crystal & symmetry & case & functional & remark & result \\
\hline
MgCu$_{2}$ & P6/mmm & cell parameters taken from LaCu$_{2}$ & DFT-PBEsol & - & density of states within about 0.2 eV of the Fermi energy 0.367 states/eV per atom; avg. Fermi velocity v$_{F}$ 9.538 10⁵ m/s \\
FeAlNSb & P3m1 & - & DFT-PBE & - & density of states within about 0.2 eV of the Fermi energy 0.565 states/eV per atom; avg. Fermi velocity v$_{F}$ 5.024 10⁵ m/s \\
Ta$_{2}$AgCu$_{3}$ & P3m1 & - & optB86b-vdW & - & density of states within about 0.2 eV of the Fermi energy 0.641 states/eV per atom \\
AsBrCu₂ & P3m1, #156 & - & PBE+D3(BJ) & - & density of states within about 0.2 eV of the Fermi energy 0.339 states/eV per atom; avg. Fermi velocity v$_{F}$ 5.164 10⁵ m/s \\
PdCuSnBi & Pmm2 & cell parameters taken from AuCuSnBi & WC & - & density of states within about 0.2 eV of the Fermi energy 0.516 states/eV per atom \\
Mo3ZnN & Pm-3m & - & DFT-r2SCAN & - & density of states within about 0.2 eV of the Fermi energy 0.636 states/eV per atom \\
CoCdB$_{2}$ & Amm2 & - & DFT-PBEsol & - & density of states within about 0.2 eV of the Fermi energy 0.547 states/eV per atom; avg. Fermi velocity v$_{F}$ 2.966 10⁵ m/s \\
TaWO$_{5}$ & Amm2 & (100) in-plane biaxial strain of +4.5%, no out-of-plane cell relaxation & DFT-PBEsol & - & density of states within about 0.2 eV of the Fermi energy 0.366 states/eV per atom; ΔE vs. the undeformed cell 80.18 meV atom⁻¹; mean in-plane stress σ$_{∥}$ (positive = tensile) 18.36 GPa \\
PtCuAl4 & P4/mmm & at 2.5 GPa & DFT-PBEsol & - & density of states within about 0.2 eV of the Fermi energy 0.352 states/eV per atom \\
InCo3BiS2 & R-3m & +3% biaxial strain in the (0001) plane, other dimensions held & DFT-PBE & - & density of states within about 0.2 eV of the Fermi energy 0.419 states/eV per atom; spin polarization near the Fermi level 40.69 %; highest spin magnetic moment among all atomic sites 0.367 μB \\
CrMoN$_{2}$ & P$\bar{3}$m1 & +2.25% uniaxial strain parallel to [1$\bar{1}$00] & DFT-PBE & - & density of states within about 0.2 eV of the Fermi energy 0.670 states/eV per atom; avg. Fermi velocity v$_{F}$ 4.356 10⁵ m/s \\
Tl$_{3}$Mg & P6$_{3}$/mmc & -1.5% uniaxial strain parallel to [11$\bar{2}$0] & DFT-r2SCAN & doubtful & density of states within about 0.2 eV of the Fermi energy 0.433 states/eV per atom \\
RhPt$_{2}$Ni & P3m1 & cell parameters taken from RhCo$_{2}$Ni & LDA (VWN) & - & density of states within about 0.2 eV of the Fermi energy 1.812 states/eV per atom; avg. Fermi velocity v$_{F}$ 2.595 10⁵ m/s; highest spin magnetic moment among all atomic sites 0.000 μB \\
TiVSi$_{4}$ & F222 & - & DFT (LDA) & - & density of states within about 0.2 eV of the Fermi energy 0.330 states/eV per atom \\
CdMnO$_{2}$ & R$\bar{3}$m & (0001) in-plane biaxial strain of +2.4%, no out-of-plane cell relaxation & AM05 & doubtful & density of states within about 0.2 eV of the Fermi energy 0.156 states/eV per atom; spin polarization near the Fermi level 85.23 % \\
InLiO & P4/mmm & +1% biaxial strain in the (001) plane & DFT (LDA) & - & density of states within about 0.2 eV of the Fermi energy 0.153 states/eV per atom; ΔE vs. the undeformed cell 1.404 meV atom⁻¹; mean in-plane stress σ$_{∥}$ (positive = tensile) 1.688 GPa \\